Simulation summary

r2SCAN+rVV10 run on Li4OI2(001) surface (I4/mmm) finished: ionization potential = 6.3 eV
r2SCAN meta-GGA run on AlSiS(0001) surface (R-3m) finished: ionization potential = 4.8 eV
r2SCAN+rVV10 run on ZnBaAsF(102) surface (P4/nmm) finished: ionization potential = 3.4 eV
r2SCAN meta-GGA run on Ga2BaB2O7(110) surface (Cmcm) finished: ionization potential = 6.6 eV
r2SCAN+rVV10 run on HgMgSeS(11-20) surface (P3m1) finished: ionization potential = 5.7 eV
r2SCAN+U run on spinel Fe2CdO4(311) surface finished: ionization potential = 5.3 eV
r2SCAN meta-GGA run on Si2ON2(110) surface (Cmc21) finished: ionization potential = 6.9 eV
r2SCAN meta-GGA run on Li2Ga3SbO8 (R-3m), (01-12) surface finished: ionization potential = 6.1 eV
r2SCAN meta-GGA run on Ba5Si8O21(100) surface (C2/c) finished: ionization potential = 5.8 eV
r2SCAN meta-GGA run on Li12Na3RbGe4O16(130) surface (I4/m) finished: ionization potential = 3.4 eV
r2SCAN+rVV10 run on CaSc2Te4 (P2/m), (111) surface finished: ionization potential = 5.1 eV
r2SCAN meta-GGA run on ZnGaPS (R3m), (11-20) surface finished: ionization potential = 5.9 eV
r2SCAN meta-GGA run on Ba2CaWO6 (I4/m), (100) surface finished: ionization potential = 5.3 eV
r2SCAN+U run on RbNiAsO4 (R-3), (0001) surface finished: ionization potential = 4.3 eV
r2SCAN+rVV10 run on SnIn2Te(110) surface (I-42d) finished: ionization potential = 4.7 eV
r2SCAN+rVV10 run on HgLuCsTe3(010) surface (Cmcm) finished: ionization potential = 2.7 eV
r2SCAN meta-GGA run on BaGe3SiO9(11-22) surface (P-6c2) finished: ionization potential = 6.5 eV
r2SCAN meta-GGA run on B1 RbBr(100) surface finished: ionization potential = 6.1 eV
r2SCAN meta-GGA run on Ag2VO2(PO4) (C2/m), (201) surface finished: ionization potential = 6.7 eV
r2SCAN+rVV10 run on SnHgTl2Te4(100) surface (I-42m) finished: ionization potential = 5.4 eV
r2SCAN meta-GGA run on Hf3Ba2O8(100) surface (C2/m) finished: ionization potential = 3.3 eV
r2SCAN meta-GGA run on ZnBa2As2(010) surface (Ibam) finished: ionization potential = 2.7 eV
r2SCAN meta-GGA run on TaBi3O7(110) surface (C2221) finished: ionization potential = 4.4 eV
r2SCAN+rVV10 run on Ga2LiAsSe2(001) surface (I-4m2) finished: ionization potential = 4.1 eV